1. orthorhombic Na₄PtO₂(OH)₂ (Cmmm, orthorhombic): r2SCAN+rVV10 E_f -1.30 eV per atom
2. orthorhombic AgPd₂GaSe₄ (Pmmn, orthorhombic): r²SCAN E_f -0.39 eV per atom
3. Y3O2 (P63/mmc): PBEsol E_f -2.35 eV per atom
4. Na2Si7As6 (C2/m): r2SCAN+rVV10 E_f -0.23 eV per atom
5. Li6PbZnGa4F24 (P312): r2SCAN+rVV10 E_f -2.90 eV per atom
6. hexagonal Sc₂Hf₃B₂C₄ (P6₃/mmc, hexagonal): r²SCAN E_f -0.91 eV per atom
7. orthorhombic MgBeB₈ (Pmn2₁, orthorhombic): r²SCAN E_f 0.02 eV per atom
8. hexagonal Nb₃As₂S₂ (P6₃/mmc, hexagonal): r²SCAN E_f -0.96 eV per atom
9. rhombohedral EuSn(BO₃)₂ (R-3, rhombohedral): r²SCAN E_f -2.59 eV per atom
10. trigonal K₂Sc₉Te₁₀ (P-3m1, trigonal): r2SCAN+rVV10 E_f -1.30 eV per atom
11. Ga7As3O18 (P2/m): r2SCAN+rVV10 E_f -1.81 eV per atom
12. LuWN3 (C2/c): r²SCAN E_f -1.18 eV per atom